Simulation summary

1. TiNb$_{2}$Ta$_{2}$C$_{5}$ (R3m, rhombohedral), neutral carbon vacancy (next to 3 Nb and 3 Ti), 40-atom host supercell: SOGGA average DOS within approximately ±0.4 eV of the Fermi level 0.346 states/eV per atom
2. InSb-IV (Cmcm, orthorhombic), tin incorporated on the antimony sublattice (6-fold site), 1-in-12 replacement: LDA (remark: doubtful) average DOS within approximately ±0.4 eV of the Fermi level 0.387 states/eV per atom
3. Y$_{3}$O (P6$_{3}$22, hexagonal), neutral oxygen vacancy, 24-atom host supercell: HISS average DOS within approximately ±0.4 eV of the Fermi level 0.973 states/eV per atom
4. VMoW$_{2}$S$_{8}$ (Imm2, orthorhombic), neutral sulfur vacancy (site 2 of 4), 24-atom host supercell: r²SCAN average DOS within approximately ±0.4 eV of the Fermi level 0.207 states/eV per atom
5. Ga$_{4}$Pd$_{2}$CaSrSi$_{2}$ (C2, monoclinic): r²SCAN average DOS within approximately ±0.4 eV of the Fermi level 0.299 states/eV per atom, G$_{H}$ 38.69 GPa, aggregate Young's modulus Y (VRH) 100.7 GPa, ΔE$_{mix}$ vs. Imm2 CaPdGa$_{2}$Si and Imm2 SrPdGa$_{2}$Si 3.938 meV atom⁻¹, ν$_{VRH}$ 0.302, longitudinal sound speed in the polycrystalline material 4.776 km s⁻¹
6. ZnPd$_{5}$P (P4/mmm, tetragonal), neutral phosphorus-on-zinc antisite defect, 28-atom host supercell: r²SCAN+rVV10 average DOS within approximately ±0.4 eV of the Fermi level 0.312 states/eV per atom
7. Ga$_{2}$RuCa (R-3m, rhombohedral), iridium incorporated on the ruthenium sublattice, 1-in-8 replacement: LDA average DOS within approximately ±0.4 eV of the Fermi level 0.470 states/eV per atom
8. CuAl2-type FeGe$_{2}$, tantalum incorporated on the germanium sublattice, 1-in-16 replacement: HSE06 average DOS within approximately ±0.4 eV of the Fermi level 0.273 states/eV per atom, near-E$_{F}$ spin polarization 11.92 %, net magnetic moment of the simulation cell (spin only) 15.5 Bohr magnetons, maximum site-projected spin moment 2.571 Bohr magnetons
9. InCuCoSc (F-43m, cubic): BEEF-vdW average DOS within approximately ±0.4 eV of the Fermi level 0.727 states/eV per atom, near-E$_{F}$ spin polarization -13.59 %, maximum site-projected spin moment 0.590 Bohr magnetons
10. Mo$_{2}$TaZrS$_{8}$ (P-6m2, hexagonal), neutral molybdenum-on-sulfur antisite defect (site 2 of 4), 36-atom host supercell: r²SCAN+rVV10 average DOS within approximately ±0.4 eV of the Fermi level 0.407 states/eV per atom
11. delta′-Ti2N (I41/amd), V substituting for Ti, 5% V: r²SCAN average DOS within approximately ±0.4 eV of the Fermi level 0.478 states/eV per atom
12. GaPd$_{2}$Mg (Fm-3m, cubic), neutral gallium-on-magnesium antisite defect, 32-atom host supercell: HSE06 average DOS within approximately ±0.4 eV of the Fermi level 0.281 states/eV per atom
13. Cu2InBi2Se2O4 (I4/mmm), Ge substituting for In, 1 in 4: rVV10 average DOS within approximately ±0.4 eV of the Fermi level 0.252 states/eV per atom
14. Cr$_{4}$Mo (I4/m, tetragonal), neutral chromium vacancy, 25-atom host supercell: r²SCAN+SOC (remark: doubtful: the average over energy may be far from the value at the Fermi level itself, and can even change the other way) average DOS within approximately ±0.4 eV of the Fermi level 0.732 states/eV per atom
15. WZrN (P4/nmm, tetragonal), neutral nitrogen vacancy, 24-atom host supercell: GGA-PBEsol average DOS within approximately ±0.4 eV of the Fermi level 0.813 states/eV per atom
16. Rh$_{6}$SrSb$_{3}$As (P-6m2, hexagonal): LDA average DOS within approximately ±0.4 eV of the Fermi level 0.479 states/eV per atom
17. Al$_{3}$Ni$_{2}$U (Cmmm, orthorhombic), neutral aluminum vacancy (site 1 of 2), 36-atom host supercell: BEEF-vdW average DOS within approximately ±0.4 eV of the Fermi level 1.012 states/eV per atom, net magnetic moment of the simulation cell (spin only) 0.000 Bohr magnetons, maximum site-projected spin moment 1.992 Bohr magnetons
18. Ag$_{6}$SrAs$_{2}$ (P4/mmm, tetragonal), neutral strontium-on-silver antisite defect (site 3 of 3), 36-atom host supercell: r²SCAN average DOS within approximately ±0.4 eV of the Fermi level 0.310 states/eV per atom
19. Sn$_{4}$Cu$_{3}$AgCa$_{2}$ (C222, orthorhombic): GGA-PBEsol average DOS within approximately ±0.4 eV of the Fermi level 0.380 states/eV per atom
20. ZnPtRhHf (I-4m2, tetragonal), gold incorporated on the platinum sublattice, 1-in-8 replacement: HSE06 average DOS within approximately ±0.4 eV of the Fermi level 0.261 states/eV per atom
21. Ni$_{2}$Pd$_{3}$CoFe$_{2}$ (R3m, rhombohedral): GGA-PBEsol average DOS within approximately ±0.4 eV of the Fermi level 1.089 states/eV per atom, near-E$_{F}$ spin polarization -51.54 %, maximum site-projected spin moment 2.826 Bohr magnetons
22. Cu3Au-type Ni$_{3}$Pt, palladium incorporated on the nickel sublattice, 1-in-24 replacement: HISS (remark: doubtful: the cells may be in different spin or electronic states, so their differences needn't come from the stated change) average DOS within approximately ±0.4 eV of the Fermi level 0.301 states/eV per atom, near-E$_{F}$ spin polarization -21.92 %, net magnetic moment of the simulation cell (spin only) 22.54 Bohr magnetons, maximum site-projected spin moment 0.991 Bohr magnetons
23. AlGa$_{2}$Co$_{3}$ (P4/mmm, tetragonal), neutral cobalt-on-aluminum antisite defect, 24-atom host supercell: SCAN+rVV10 average DOS within approximately ±0.4 eV of the Fermi level 0.480 states/eV per atom, near-E$_{F}$ spin polarization 10.28 %, net magnetic moment of the simulation cell (spin only) 9.605 Bohr magnetons, maximum site-projected spin moment 2.149 Bohr magnetons
24. ZnRuCa (C2/m, monoclinic): HISS average DOS within approximately ±0.4 eV of the Fermi level 0.407 states/eV per atom